decomposition of surface-bound SiH2I to surface-bound SiH2 and iodine adatom on Mo(321) by rev-vdW-DF2 (remark: the saddle is mainly another motion than the bond's breaking) → Si-I bond length in the transition state (breaking bond) 2.58 angstrom, magnitude of the TS imaginary frequency with the slab atoms held fixed 33 1/cm, net charge on the adsorbate at the saddle point (Bader partitioning) -0.58 e, change in forward activation energy on including zero-point energy -0.02 eV
SiClI* → SiCl* + I* on Si-terminated TiSi(210) (b < c < a) by rev-vdW-DF2 → Si-I bond length in the transition state (breaking bond) 3.36 angstrom, magnitude of the TS imaginary frequency with the slab atoms held fixed 82 1/cm, net charge on the adsorbate at the saddle point (Bader partitioning) -0.76 e, change in forward activation energy on including zero-point energy -0.01 eV
the reaction SiH3I* → SiH3* + I* on Si-terminated C49-TiSi2(021) (axes a < c < b) by rev-vdW-DF2 (remark: it probably has a faster way to split; the saddle is mainly another motion than the bond's breaking; further bonds break past the saddle) → Si-I bond length in the transition state (breaking bond) 2.51 angstrom, magnitude of the TS imaginary frequency with the slab atoms held fixed 5 1/cm, net charge on the adsorbate at the saddle point (Bader partitioning) -0.26 e, change in forward activation energy on including zero-point energy -0.02 eV
the reaction SiH2I* → SiH2* + I* on Si-terminated IrSi(011) (axes b < a < c) by rev-vdW-DF2 → Si-I bond length in the transition state (breaking bond) 2.82 angstrom, magnitude of the TS imaginary frequency with the slab atoms held fixed 38 1/cm, net charge on the adsorbate at the saddle point (Bader partitioning) 0.36 e, change in forward activation energy on including zero-point energy -0.01 eV
the reaction SiHI2* → SiHI* + I* on Mo/Si-terminated tetragonal MoSi2(110) by rev-vdW-DF2 → Si-I bond length in the transition state (breaking bond) 4.22 angstrom, magnitude of the TS imaginary frequency with the slab atoms held fixed 43 1/cm, net charge on the adsorbate at the saddle point (Bader partitioning) -0.57 e, change in forward activation energy on including zero-point energy -0.02 eV
surface reaction SiFI* → SiF* + I* on the Si-terminated MnP-type RhSi(011) surface (axes b < a < c) by rev-vdW-DF2 → Si-I bond length in the transition state (breaking bond) 3.63 angstrom, magnitude of the TS imaginary frequency with the slab atoms held fixed 139 1/cm, net charge on the adsorbate at the saddle point (Bader partitioning) 0.20 e, change in forward activation energy on including zero-point energy -0.02 eV
dissociation of adsorbed SiCl2I into adsorbed SiCl2 and I on the Ni/Si-terminated NiSi(111) surface by rev-vdW-DF2 → Si-I bond length in the transition state (breaking bond) 3.33 angstrom, magnitude of the TS imaginary frequency with the slab atoms held fixed 73 1/cm, net charge on the adsorbate at the saddle point (Bader partitioning) -0.24 e, change in forward activation energy on including zero-point energy -0.01 eV